With PBEsol, we obtain for Ag₂Zn₃Sr [P6/mmm] a ρ(300 K) of 13.3 μΩ-cm.

Calculations on WPdNi4 [F-43m] with r2SCAN yield a ρ(300 K) of 34.3 μΩ-cm.